Simulation summary

At the r2SCAN level, Pb3TiO6 (Cmc21) shows an energy offset between the first and second valence bands of 0.29 eV.
According to r2SCAN, TmAu3Al7 (R-3c) has a L* value of 81, a color coordinate a* of 0.00, a CIELAB b* of 0.00 and a CIELAB chroma of 0.00.
According to HSE06, K2PaOsO6 (Fm-3m) has a calculated E_g of 1.64 eV.
At the r2SCAN level, SrZn12 (I4/mmm) shows a spectral reflectance R(λ) at 450 nm of 76 %, a spectral reflectance R(λ) at 550 nm of 75 %, a spectral reflectance R(λ) at 633 nm of 74 % and a spectral reflectance R(λ) at 650 nm of 74 %.
At the r2SCAN level, Sc5Ir4Si10 (P4/mbm) shows an elastic tensor component C11 of 292 GPa, an elastic tensor component C12 of 97.0 GPa, an elastic tensor component C13 of 92.1 GPa, an elastic tensor component C33 of 236 GPa, an elastic tensor component C44 of 41.3 GPa and an elastic tensor component C66 of 84.9 GPa.
According to r2SCAN, V13Mo3 (Amm2) has an average Bader charge of V of 0.20 e and an average Bader charge of Mo of -0.85 e.
According to r²SCAN+rVV10, HfNTe (Pmmn) has a L* value of 68, a color coordinate a* of -8, a CIELAB b* of 27 and a CIELAB chroma of 28.
According to r²SCAN shifted to the HSE06 gap, LiMgAs (F-43m) has an α_direct at λ = 589 nm of 0.00 per μm and a photovoltaic efficiency limit of a 0.5 μm film from direct optical transitions of 8.4 %.
According to r2SCAN, CaEu2Al2Ge4 (C2/m) has an average QTAIM atomic volume of Ca of 15.5 Å3, an average QTAIM atomic volume of Eu of 20.4 Å3, an average QTAIM atomic volume of Al of 10.0 Å3 and an average QTAIM atomic volume of Ge of 32.1 Å3.
According to r2SCAN, Y3RhGa3Ge2 (P-62m) has a L* value of 77, a color coordinate a* of 1, a CIELAB b* of -3 and a CIELAB chroma of 3.
At the r2SCAN level, LaNiRhGaSb (P4/nmm) shows a L* value of 74, a color coordinate a* of 3, a CIELAB b* of 4 and a CIELAB chroma of 5.
At the r2SCAN level, lithium hexafluoroiridate(IV) (P42/mnm) shows a θ_CW of 0.43 K.
At the r2SCAN level, Ca2Mg3Au9 (C222) shows a volume per atom of 19.5 Å3/atom.
At the r2SCAN level, CaZr4Ir5 (P4/mmm) shows a spectral reflectance R(λ) at 450 nm of 39 %, a spectral reflectance R(λ) at 550 nm of 40 %, a spectral reflectance R(λ) at 633 nm of 51 % and a spectral reflectance R(λ) at 650 nm of 54 %.
At the r²SCAN+U level, Cs2NpV3F12 (R-3m) shows a local magnetic moment on Np of 3.50 μ_B and a local magnetic moment on V of 2.02 μ_B.
According to r2SCAN, SrMgRh2Ga2 (P-3m1) has an ω_p of 3.77 eV, a root mean square (RMS) electron velocity on the Fermi surface of 5.56 ×10⁵ m/s, an interconnect figure of merit ρλ of 20.4 ×10⁻¹⁶ Ω m², a lowest plasma frequency ω_p of 1.65 eV, a ħω_p (max) of 4.46 eV and a product of bulk resistivity and mean free path (ρ_0λ) along the optimal axis of 14.9 ×10⁻¹⁶ Ω m².
At the r²SCAN shifted to the HSE06 gap level, NaCu2AsS4 (I-42m) shows a n_∞ of 2.68, an ion-clamped dielectric constant of 7.18, a RI at 589 nm of 3.36, a Δn (long-wavelength limit) of 0.036, a birefringence at 589 nm of 0.020 and a direct absorption edge (α = 1 μm⁻¹) of 2.04 eV.
At the r2SCAN level, Sr2Pd2Ge3 (Cmcm) shows a L* value of 69, a color coordinate a* of 1, a CIELAB b* of -4 and a CIELAB chroma of 5.
At the r2SCAN level, Sc5Mg4 (P63/mcm) shows an ε_2^inter(3 eV) of 9.1 and an ε_2^inter(5 eV) of 7.4.
According to r2SCAN, BaLaCuO2(BO3) (P4bm) has a net magnetic moment μ of 0.00 Bohr magnetons per atom.
According to r2SCAN, TiPd8Sb2 (C2/m) has a formation energy of -0.48 eV atom⁻¹.
At the r2SCAN level, TiGa3 (I4/mmm) shows a volume per atom of 15.4 Å3/atom.
At the r²SCAN+rVV10 level, Sn2Se3 (Pnma) shows an average QTAIM atomic volume of Sn of 21.6 Å3 and an average QTAIM atomic volume of Se of 30.5 Å3.
At the r2SCAN level, BaRhPuO6 (P-31c) shows a shortest Rh–O bond length of 2.02 Å, a shortest Pu–O bond length of 2.03 Å and a shortest Ba–O bond length of 2.66 Å.
At the r2SCAN level, Mg2AuIn2 (I4/mmm) shows an ε′(633 nm) of -35 and an imaginary dielectric function ε_2(633 nm) of 13.
At the r2SCAN level, Y5Ir4Zn (P4/mmm) shows an EFG tensor eigenvalue V_zz for Zn of 3.75 ×10²¹ V/m², a η_Q(Zn) of 0.00, a modulus of the zinc nuclear quadrupole coupling e²Qq/h of 11.1 MHz and a highest nuclear quadrupole resonance frequency of zinc of 3.32 MHz.
At the r2SCAN level, Y2PtIn8 (P4/mmm) shows a spectral reflectance R(λ) at 450 nm of 65 %, a spectral reflectance R(λ) at 550 nm of 64 %, a spectral reflectance R(λ) at 633 nm of 65 % and a spectral reflectance R(λ) at 650 nm of 64 %.
At the r2SCAN level, La2Rh3PtAs4 (P-4m2) shows a net magnetic moment μ of 0.00 Bohr magnetons per atom.
According to r²SCAN+U, RbK2PuBr6 (P21/c) has an EFG tensor eigenvalue V_zz for Rb of -1.89 ×10²¹ V/m², a η_Q(Rb) of 0.52, a modulus of the rubidium nuclear quadrupole coupling e²Qq/h of 6.10 MHz, a highest nuclear quadrupole resonance frequency of rubidium of 3.18 MHz, an EFG tensor eigenvalue V_zz for K of 1.09 ×10²¹ V/m² and a η_Q(K) of 0.64.
At the HSE06 level, Mn5Si4O14 (P-1) shows a largest magnitude of the magnetisation integrated over one Mn-centred atomic sphere of 4.23 μ_B.
According to r²SCAN+U, BaPbCu2F8 (I422) has an EFG tensor eigenvalue V_zz for Cu of -14.4 ×10²¹ V/m², a η_Q(Cu) of 0.04, a modulus of the copper nuclear quadrupole coupling e²Qq/h of 76.7 MHz, a highest nuclear quadrupole resonance frequency of copper of 38.3 MHz, an EFG tensor eigenvalue V_zz for F of 8.82 ×10²¹ V/m² and a η_Q(F) of 0.41.
At the r2SCAN level, Bi3ScO6 (P21/c) shows a shortest Sc–O bond length of 2.14 Å and a shortest Bi–O bond length of 2.16 Å.